{"compound": "NaHS", "system": "(100) film, about 11 Å thick (on the ordered crystal's own axes)", "method": "HSE06@PBE", "VBM depth below vacuum [eV]": 5.75}
{"compound": "orthorhombic Al₂YN₃(110) surface", "space_group": "#36", "system": "5.0 Å film", "method": "HSE06", "electron affinity [eV]": 1.55}
{"compound": "h-Al₂Ti", "method": "WC", "remark": "doubtful: it includes the strain energy of another functional's geometry", "E_f [eV/atom]": -0.44}
{"compound": "1T-PtSe2", "space_group": "P-3m1", "system": "sheet, 2 layers", "method": "LDA", "electron affinity [eV]": 4.89}
{"compound": "monoclinic TiWS₂Se₂", "space_group": "#8", "method": "PBE+D3(BJ)", "volume per atom [Å3/atom]": 18.9}
{"compound": "cubic ruthenium ditelluride", "system": "neutral ruthenium antisite on the tellurium site, 24-atom cell", "method": "optB86b-vdW", "net spin magnetic moment per cell [Bohr magnetons]": 1.96, "maximum site-projected spin moment [Bohr magnetons]": 1.020}
{"compound": "trigonal Ni₃AlBe₂", "space_group": "#164", "method": "SevenNet-0 (machine-learned potential)", "transverse sound velocity vt of the polycrystalline aggregate [km/s]": 2.308, "ΘD (elastic) [K]": 361.7}
{"compound": "TaAs", "system": "(100) film, about 9 Å thick, with P for the outermost As", "method": "PBE", "calculated bandgap energy [eV]": 0.00}